First-principles data

Compound	Space group	Case	Functional	Remark	Result
Li$_2$BaMg$_2$Ge$_2$	R-3m	holes in the valence band	HSE06 with spin–orbit coupling	-	Seebeck coefficient at 600 K (doping 1e+18 per cm³) -48 μV/K; Seebeck coefficient at 600 K (doping 1e+19 per cm³) -39 μV/K; Seebeck coefficient at 600 K (doping 1e+20 per cm³) 54 μV/K; Seebeck coefficient at 600 K (doping 1e+21 per cm³) 47 μV/K
antiperovskite Li3OBr	Pm-3m	electrons	r2SCAN with spin–orbit coupling	-	Seebeck coefficient at 600 K (doping 1e+18 per cm³) -592 μV/K; Seebeck coefficient at 600 K (doping 1e+19 per cm³) -395 μV/K; Seebeck coefficient at 600 K (doping 1e+20 per cm³) -207 μV/K; Seebeck coefficient at 600 K (doping 1e+21 per cm³) -74 μV/K
Zn$_2$Sn$_2$AsP$_3$	C2	holes in the valence band	r2SCAN with spin–orbit coupling	The undoped crystal's own electrons and holes change the coefficient by 10 μV/K or more up to 10¹⁸ per cm³ at 900 K, and the second set's often at heavier doping and lower temperature too. Those values hang on the gap, and on giving electrons and holes the same relaxation time. r2SCAN usually makes a gap too narrow. HSE06 gives these bands a gap of 1.37 eV	Seebeck coefficient at 600 K (doping 1e+18 per cm³) 595 μV/K; Seebeck coefficient at 600 K (doping 1e+19 per cm³) 399 μV/K; Seebeck coefficient at 600 K (doping 1e+20 per cm³) 219 μV/K; Seebeck coefficient at 600 K (doping 1e+21 per cm³) 81 μV/K
AgMg2GaS4	I-42m	electrons	r2SCAN with spin–orbit coupling	-	Seebeck coefficient at 600 K (doping 1e+18 per cm³) -405 μV/K; Seebeck coefficient at 600 K (doping 1e+19 per cm³) -215 μV/K; Seebeck coefficient at 600 K (doping 1e+20 per cm³) -72 μV/K
Sr$_3$TeSe$_2$	Immm	conduction electrons	r2SCAN with spin–orbit coupling	-	Seebeck coefficient at 600 K (doping 1e+18 per cm³) -578 μV/K; Seebeck coefficient at 600 K (doping 1e+19 per cm³) -381 μV/K; Seebeck coefficient at 600 K (doping 1e+20 per cm³) -192 μV/K; Seebeck coefficient at 600 K (doping 1e+21 per cm³) -58 μV/K
LaZnPO	P4/nmm	electrons	r2SCAN with spin–orbit coupling	The undoped crystal's own electrons and holes change the coefficient by 10 μV/K or more up to 10¹⁸ per cm³ at 900 K, and the second set's often at heavier doping and lower temperature too. Those values hang on the gap, and on giving electrons and holes the same relaxation time. r2SCAN usually makes a gap too narrow. HSE06 gives these bands a gap of 1.40 eV	Seebeck coefficient at 600 K (doping 1e+18 per cm³) -450 μV/K; Seebeck coefficient at 600 K (doping 1e+19 per cm³) -257 μV/K; Seebeck coefficient at 600 K (doping 1e+20 per cm³) -99 μV/K
BaCaSiS$_4$	P2$_1$/m	holes in the valence band	HSE06 with spin–orbit coupling	-	Seebeck coefficient at 600 K (doping 1e+18 per cm³) 669 μV/K; Seebeck coefficient at 600 K (doping 1e+19 per cm³) 471 μV/K; Seebeck coefficient at 600 K (doping 1e+20 per cm³) 276 μV/K; Seebeck coefficient at 600 K (doping 1e+21 per cm³) 103 μV/K
SrSnSi$_3$O$_9$	P-6c2	holes in the valence band	r2SCAN with spin–orbit coupling	-	Seebeck coefficient at 600 K (doping 1e+18 per cm³) 763 μV/K; Seebeck coefficient at 600 K (doping 1e+19 per cm³) 564 μV/K; Seebeck coefficient at 600 K (doping 1e+20 per cm³) 366 μV/K; Seebeck coefficient at 600 K (doping 1e+21 per cm³) 167 μV/K